DFT results

Compound	Space group	System	Method	Remark	Formation energy [eV]
PtZrSe2Te2	P-3m1	H_i^{×} defect, 24-atom supercell, referenced to the pure elements	r2SCAN+SOC	doubtful: it includes the strain energy of another functional's geometry	0.87